Crystal, System, Theory, Remark, Migration volume (positive if pressure raises the barrier) [Å³]
monoclinic Ga2O3, "Ni diffusing interstitially, path: the lowest for long-range travel along one line, charge +2", r2SCAN meta-GGA, a rival form or path lies close; not checked against measurements, -4.0